DFT results

When PdNiSi2 [Pmn21] (on the lattice of CoNiSi2) is calculated with MS-PBEl, the electronic density of states near the Fermi level (within about 0.2 eV) is 0.258 states/eV per atom.

We ran DFT (r2SCAN) on NbSi5C6 [P3m1] and found that its formation energy is -0.19 eV/atom.

When Zn2STe [P3m1] is calculated with DFT (LDA), the volume is 22.7 Å³ per atom.

When In3Ga2As2Bi3 [R3m] is calculated with DFT-PBEsol, the formation energy is -0.02 eV/atom.

We ran DFT (LDA) on YBO2Se [Cmc21] (remark: doubtful) and found that its hole effective mass (harmonic mean over directions) is 0.665 m₀.

We ran hybrid DFT (HSE06) on LaLuCu2O2Te2 [P4mm] (remark: without LO-TO splitting) and found that its highest phonon wavenumber at q = 0 (without LO–TO splitting) is 455 cm-1.

When A15 V3Si [Pm-3n] is calculated with DFT-PBEsol, the min. optical phonon freq. at Γ (imag. as negative) is 99.89 cm-1.

We ran DFT (r2SCAN) on RbCu2VS4 [Ama2] (+6.75% shear strain between [100] and [010]) (remark: without LO-TO splitting) and found that its highest phonon wavenumber at q = 0 (without LO–TO splitting) is 484 cm-1.